First-principles data

HSE gives Br3ClI2Rb2Zr [Fmm2, no. 42] (remark: doubtful: the cell and its end members may not have kept one structure) an energy of mixing from Rb2ZrClBr5 and Rb2ZrClI5 in the I4mm structure of 2.210 meV/atom.